Calculated properties

ScBiO2Se (Cmcm) / DFT-PBE / directionally averaged hole effective mass (harmonic mean) 0.485 m_e / maximum zone-centre phonon frequency ω_max of the modelled cell 593.9 cm-1